Simulation summary

Within r²SCAN, CdGeSe2 in No. 62 is found to have a ρ of 5.29 g/cm³ and a cohesive energy of the solid of 2.92 eV/atom.
Al2BN3 in No. 36 was studied in r²SCAN, where its bulk modulus B_0 equals 253 GPa.
Within r²SCAN, TaMoS in No. 129 is found to have a formation enthalpy of -0.40 eV/atom.
Within r²SCAN, SrCuGe in No. 194 is found to have a formation enthalpy of -0.46 eV/atom.
The (010) facet of Sr3Rh4 in No. 71 was studied in PBEsol, where its electron work function equals 2.53 eV.
Within r²SCAN, HfSnO3 in Pnma is found to have a magnetic moment of 0.00 μB per atom.
Within r²SCAN, the (150) facet of MgHf2N3 in No. 71 is found to have a γ_surf of 1.86 J m-2.
Within r2SCAN+rVV10, KLaZn2Sb2O in No. 129 is found to have a formation enthalpy of -1.29 eV/atom.